{"formula": "tetragonal CdAs2", "sg": "I4122, tetragonal", "xc": "rev-vdW-DF2", "computed HOMO-LUMO energy gap ΔEHL [eV]": 0.161}
{"formula": "Ge2SiN4", "sg": "I-42d", "case": "neutral Ge vacancy, 28-atom cell", "xc": "DFT (PBE)", "net spin magnetisation per cell [Bohr magnetons]": 4, "maximum atom-resolved spin moment [Bohr magnetons]": 0.463}
{"formula": "hexagonal YSeH", "sg": "P-6m2, hexagonal", "case": "Hf atom occupying an Y lattice site (Hf_Y), at a (0001) biaxial strain of +0.5% (ordered structure's axes), site fraction 1/8", "xc": "DFT (PBE)", "remark": "doubtful", "substitution energy E_sub [eV]": 2.5}
{"formula": "Be4Se3S", "sg": "P-43m", "xc": "DFT (PBEsol)", "remark": "doubtful: it includes the strain energy of another functional's geometry", "ΔH_mix relative to BeSe (F-43m) and BeS (F-43m) [meV/atom]": 10.55}
{"formula": "tetragonal NaGa4 (100) surface", "sg": "I4/mmm, tetragonal", "case": "6.3 Å slab", "xc": "DFT (PBEsol)", "surface energy per unit area [J/m²]": 0.7}
{"formula": "orthorhombic AlTaO4", "sg": "Cmmm, orthorhombic", "case": "W atom occupying a Ta lattice site (W_Ta), on 1 of 4 sublattice sites", "xc": "DFT (PBEsol)", "net spin magnetisation per cell [Bohr magnetons]": 0.999}
{"formula": "monoclinic Pd4SiGe3", "sg": "Pm, monoclinic", "xc": "MACE-MPA-0 (machine-learned potential)", "shear sound speed (polycrystalline) [km s⁻¹]": 2.238, "Debye temperature from elastic constants [K]": 296.7}
{"formula": "monoclinic LiH2N", "sg": "C2, monoclinic", "case": "S atom occupying a N lattice site (S_N), on 1 of 8 sublattice sites", "xc": "WC", "computed largest energy gap near the Fermi level [eV]": 0.912, "computed HOMO-LUMO energy gap ΔEHL [eV]": 0.712}
{"formula": "rhombohedral Sc2In2Al3GaO12", "sg": "R3, rhombohedral", "xc": "revTPSS", "remark": "doubtful: it includes the strain energy of another functional's geometry", "ΔEf [eV per atom]": -2.6}
{"formula": "AuGa", "sg": "Pnma", "case": "(010) surface, 7.5 Å film", "xc": "DFT (r2SCAN)", "remark": "doubtful: it includes the strain energy of another functional's geometry", "surface energy per unit area [J/m²]": 0.9}
{"formula": "WMoN2", "sg": "P63/mmc", "xc": "DFT (r2SCAN)", "density of electronic states g(E) within roughly 0.4 eV on either side of the Fermi level [states/eV per atom]": 0.382}
{"formula": "orthorhombic SiGe (001) surface", "sg": "Pnma, orthorhombic", "case": "H-passivated thin film, t = 10.3 Å", "xc": "rev-vdW-DF2", "remark": "doubtful: it includes the strain energy of another functional's geometry", "γ (relative to bulk and molecular H2) [J/m²]": 0.348}